Calculated properties

We ran PBEsol at r2SCAN's lattice on the Li_i-Ga_Si complex in elemental silicon (q = 0, C3v) and found that its bond length r(Li–Ga) at the defect centre (64-site cell, one-point Brillouin-zone sampling) is 2.392 Å.